{"compound": "Bi2S6O21", "space_group": "P-1", "system": "O vacancy, site 2i at 0.27 0.72 0.44, in the growth that favours it most", "method": "r²SCAN+rVV10 with HSE06 band edges", "remark": "further charges may be stable", "formation energy with Fermi level at valence band top (charge +2) [eV]": -2.90, "formation energy with Fermi level at valence band top (charge +1) [eV]": -0.69, "formation energy with Fermi level at valence band top (charge 0) [eV]": 0.73}
{"compound": "dolomite-type BaTiB2O6", "system": "missing boron atom, under the most favorable growth conditions for the defect", "method": "r²SCAN with HSE06 band edges", "remark": "The perfect crystal gains by a distortion that a defect or a carrier set off in another calculation, so it is probably unstable at 0 K, and these numbers are for the undistorted form", "formation energy with Fermi level at valence band top (charge +2) [eV]": 0.65, "formation energy with Fermi level at valence band top (charge +1) [eV]": 1.80, "formation energy with Fermi level at valence band top (charge 0) [eV]": 3.64, "formation energy with Fermi level at valence band top (charge -3) [eV]": 9.63}
{"compound": "Bi2PdRuHf2", "space_group": "I-42d, tetragonal", "system": "tellurium substitutional on bismuth, under the most favorable growth conditions for the defect", "method": "r²SCAN with HSE06 band edges", "remark": "further charges may be stable", "formation energy with Fermi level at valence band top (charge +1) [eV]": 0.39, "formation energy with Fermi level at valence band top (charge 0) [eV]": 0.93}
{"compound": "skutterudite Rh2Ge3Se3", "system": "sulfur substitutional on selenium, 18f site at (0.02, 0.19, 0.33), most favorable growth conditions for the defect", "method": "r²SCAN with HSE06 band edges", "formation energy with Fermi level at valence band top (charge 0) [eV]": 0.12}